First-principles data

Bi2S5Sn (No. 55) | r2SCAN+rVV10 | volume: 22.7 Å³ per atom
FePdPt (No. 65) | r2SCAN with spin-orbit coupling in second variation | orbital moment of the most magnetic atom in r2SCAN: 0.055 μB
ZrTiCrMn2Ni (Cm) | r2SCAN | magnetic moment: 0.32 μB per atom
Ba2O18Sr4V3W3 (No. 148) | r2SCANh (remark: the magnetic order is undecided) | largest atomic moment: 1.93 μB | magnetisation: 0.00 T
(0001) Fe3RuY2 surface (No. 166) | PBEsol | work function: 3.09 eV
Se2SnZn (No. 33) | r2SCAN+rVV10 | formation energy: -0.53 eV per atom
Au4Bi2S (No. 63) | r2SCAN+rVV10 | magnetic moment: 0.00 μB per atom
Al3VZr2 (No. 194) | PBEsol | formation energy: -0.39 eV per atom
Al8Fe7 (No. 123) | PBEsol | shear modulus: 92 GPa | Young's modulus: 232 GPa
MnAs (R-3m) | r2SCAN | density: 6.09 g/cm³ | energy above competing phases: 20 meV/atom | cohesive energy: 3.48 eV/atom | states at Fermi level: 0.37 per eV per atom; vs experiment: MnAs (P63/mmc): density = 6.18 g/cm³
Be4Te5Zn (No. 4) | r2SCAN+rVV10 | formation energy: -0.47 eV per atom
TiRuO4 (P-421m) | a test of r2SCAN+U's magnetic order (no splitting calculated) (remark: not an altermagnet) | mean altermagnetic splitting in HSE06: 0.000 eV
Mg2O12Pd3Ti2 (No. 2) | r2SCAN+U | shear modulus: 63 GPa | Young's modulus: 159 GPa
LaO5SiSm (No. 14) | r2SCAN | density: 5.92 g/cm³ | energy above competing phases: -3 meV/atom; vs experiment: density = 6.1 g/cm³ (solid solution)
KMnSb (No. 129) | UppASD on a fit to orders in HSE06 (remark: near the ordering temperature) | frequency of the highest magnons at 300 K: 16.0 THz
beta-SbO2 (C2/c), no spin | r2SCAN+rVV10 | formation energy: -1.57 eV per atom; vs experiment: Sb2O4 (orthorhombic, Pna21): formation enthalpy = -908 kJ/mol
Mg2O3V (No. 51) | r2SCAN+U | volume: 9.6 Å³ per atom
Hf12Ir49Re3 (No. 139) | r2SCAN | shear modulus: 196 GPa | Young's modulus: 487 GPa
GeN4Zr2 (No. 64) | r2SCAN | volume: 12.8 Å³ per atom
Bi2Ru2SiSr (No. 1) | r2SCAN | density: 8.50 g/cm³ | energy above competing phases: 82 meV/atom | cohesive energy: 4.43 eV/atom | states at Fermi level: 0.32 per eV per atom
B6P (No. 63) | HSE06 | computed least direct gap: 4.01 eV
NiHf2O6 (P42/mnm) | r2SCAN+U | magnetic moment: 0.00 μB per atom
Au2MoO6Ru (No. 5) | r2SCAN | magnetic moment: 0.00 μB per atom
(1 0 0) CoFe4Nb4Sb4 surface (No. 215) | r2SCAN+rVV10 | surface energy: 2.15 J/m²